First-principles data

Within r²SCAN+SOC, Ga<sub>2</sub>Au<sub>5</sub>Ca (Immm) is found to have a near-Fermi-level density of states (DOS, window half-width ≈ 0.4 eV) of 0.367 states/eV per atom. Within r²SCAN+rVV10, a C-for-N substitution (C<sub>N</sub>) (site 8 of 8) in ordered W<sub>1.5</sub>Mo<sub>1.5</sub>CrN<sub>4</sub> (P3m1) (4.17% C) is found to have a near-Fermi-level density of states (DOS, window half-width ≈ 0.4 eV) of 0.451 states/eV per atom. MgY4Zn2Al (R-3m) was studied in DFT (r2SCAN), where its near-Fermi-level density of states (DOS, window half-width ≈ 0.4 eV) equals 0.761 states/eV per atom. Within DFT (LDA), a Ge-for-As substitution (Ge<sub>As</sub>) in Ag<sub>3</sub>AsSe<sub>4</sub> (P-43m) (1 in 4) is found to have a near-Fermi-level density of states (DOS, window half-width ≈ 0.4 eV) of 0.477 states/eV per atom.